Simulation summary

1. InGaO3(10-12) [P6_3/mmc]/SnTe(110) [Fm-3m]: r2SCAN+rVV10 work of separation W_sep 0.972 J m⁻², shortest nearest-neighbour distance across the interface 2.09 Å, interface dipole potential step ΔV 0.949 eV
2. 2D heterostructure PtTeSe/HfSe2: r2SCAN+rVV10 with HSE06 band edges band offset CBM(PtTeSe) − CBM(HfSe2) 0.222 eV
3. Ba2Ga3Ge in Fmmm: r²SCAN shear modulus 38 GPa, Young's modulus (Y) 88 GPa
4. Sb3Rh on amorphous SiO2: r2SCAN with HSE06 band edges (remark: a learned potential made the glass; doubtful) p-type Schottky barrier height 4.82 eV
5. I-43m Li3NbO4(100) on Fd-3m CoAl2O4(100): r2SCAN+rVV10 with HSE06 band edges band offset VBM(Li3NbO4) − VBM(CoAl2O4) 0.790 eV, band offset CBM(Li3NbO4) − CBM(CoAl2O4) 1.18 eV
6. Fe(110) on a La-terminated La2SiO5(010) substrate: r2SCAN+rVV10 interfacial separation 1.79 Å
7. 1L WS2 on a Sn(101) electrode: r2SCAN+rVV10 unrelaxed separation energy per unit area 0.370 J m⁻², interfacial spacing 3.24 Å, work function Φ of the contact 4.12 eV, ΔE_vac on adding the sheet 0.232 eV
8. V3Ge(110) [Pm-3n]/Fe(110) [Im-3m]: r2SCAN+rVV10 work of separation W_sep 5.34 J m⁻², shortest nearest-neighbour distance across the interface 2.35 Å, contact potential Vc -1.26 eV
9. Pm-3m Na3OCl(110) on P31c Si3N4(10-10): r2SCAN+rVV10 work of separation W_sep 2.62 J m⁻², shortest nearest-neighbour distance across the interface 1.59 Å, interface dipole potential step ΔV -2.84 eV
10. NiAs(10-10) [P6_3/mmc]/InF3(0001) [R-3c]: r2SCAN+rVV10 shortest nearest-neighbour distance across the interface 1.97 Å, interface dipole potential step ΔV -1.30 eV
11. P63/mmc Hf2S(10-12) on I-42d MgSiAs2(110): r2SCAN+rVV10 with HSE06 band edges (remark: this method failed a lab check: a barrier's change between two metals on one substrate) n-type Schottky barrier height 0.556 eV, p-type Schottky barrier height 1.20 eV
12. Ca(111) [Fm-3m]/InVO4(010) [Cmcm], fit 2: r2SCAN+rVV10 (remark: this method failed a lab check: work of separation) work of separation W_sep 3.80 J m⁻²
13. Ni(001) on a Sr-terminated SrHfO3(101) substrate: r2SCAN+rVV10 (remark: this method failed a lab check: a work of adhesion's change between two substrates) work of separation W_sep 1.45 J m⁻², work of adhesion Wad (at most 2γ_metal) 1.45 J m⁻², wetting angle 120 deg
14. Li(100) [Im-3m]/MgV2O6(10-1) [C2/m] interface: r2SCAN+rVV10 with HSE06 band edges (remark: this method failed a lab check: a barrier's change between two metals on one substrate) n-type Schottky barrier height 0.431 eV, p-type Schottky barrier height 3.55 eV
15. Rh4Ir5 in I4/mmm: r²SCAN work of adhesion on sapphire(0001) (r2SCAN) 1.37 J m⁻², interfacial energy with sapphire(0001) (r2SCAN) 2.95 J m⁻², wetting ratio Wa/Wc on α-Al₂O₃(0001) from the r2SCAN meta-GGA 0.28
16. 2D heterostructure LaOBr/MoO3: r2SCAN+rVV10 with HSE06 band edges band offset CBM(LaOBr) − CBM(MoO3) 4.21 eV
17. Cmcm NiB(010) on Amm2 BaTiO3(100): r2SCAN+rVV10 with HSE06 band edges (remark: this method failed a lab check: a barrier's change between two metals on one substrate) n-type Schottky barrier height 0.412 eV, p-type Schottky barrier height 3.10 eV
18. CdCN2(01-12) [R-3m]/Zn2PN3(100) [Cmc2_1]: r2SCAN+rVV10 work of separation W_sep 0.927 J m⁻², shortest nearest-neighbour distance across the interface 2.06 Å, interface dipole potential step ΔV -0.270 eV
19. Cu6Sn5(110) [C2/c]/CaSe(100) [Fm-3m] interface: r2SCAN+rVV10 with HSE06 band edges (remark: this method failed a lab check: a barrier's change between two metals on one substrate) n-type Schottky barrier height 0.912 eV, p-type Schottky barrier height 1.93 eV
20. P21/m HfS3(001) on Pn-3m Cu2O(110), fit 2: r2SCAN+rVV10 with HSE06 band edges band offset VBM(HfS3) − VBM(Cu2O) -1.13 eV, band offset CBM(HfS3) − CBM(Cu2O) -1.15 eV
21. GeS(001) [Pnma]/CdCN2(01-12) [R-3m]: r2SCAN+rVV10 work of separation W_sep 0.335 J m⁻², shortest nearest-neighbour distance across the interface 2.91 Å, interface dipole potential step ΔV -0.339 eV
22. ordered MgTe0.75Se0.25 in No. 115: r2SCAN+rVV10 total magnetic moment per atom 0.0 μB per atom
23. Nb on amorphous HfSiO4: r2SCAN with HSE06 band edges (remark: a learned potential made the glass; doubtful) p-type Schottky barrier height 4.77 eV
24. Ni3S2(01-12) [R32]/SrN2O6(110) [Pa-3] interface, fit 2: r2SCAN+rVV10 with HSE06 band edges (remark: this method failed a lab check: a barrier's change between two metals on one substrate) n-type Schottky barrier height 0.851 eV, p-type Schottky barrier height 4.93 eV